First-principles data

* matlockite-type BaFBr (P4/nmm), +1.2% uniaxial strain along [110]: PBE E(ε) − E(0) 0.569 meV/atom, tension-positive uniaxial stress 0.578 GPa
* SrGeS$_{3}$ (No. 160): PBEsol mean atomic volume 21 Å^3/atom